First-principles data

formula	symmetry	case	functional	remark	WF [eV]
(001)-oriented ordered Hf₀.₅Zr₀.₅Ga surface	I-4m2, no. 119	10.1 Å thick film	MGGAC	-	3.12
(100)-oriented PdAu₂Zn₆ surface	C2/m, no. 12	4.2 Å thick film	r2SCAN meta-GGA	-	4.14
Zr4GeSi	P4/mcc	(101) surface, 4.1 Å film	GGA-PBEsol	-	3.61
In3AsS2	Immm	(001) surface, 11.9 Å film	TASK	doubtful	4.44
(100)-oriented ScHfTi₂Sb₂ surface	I4mm, no. 107	7.9 Å thick film	r2SCAN+SOC	-	3.90
TiAuAl	-	(11-20) film, roughly 9 Å in thickness, outermost Al sites occupied by Ga	DFT-LDA	-	4.89
(001)-oriented Rh₅CuAl₆ surface	Immm, no. 71	6.4 Å thick film	GGA-PBEsol	-	4.86
(10-10)-oriented ZrCu₂Ga surface	P6₃/mmc, no. 194	3.6 Å thick film	HSE06 hybrid DFT	-	3.60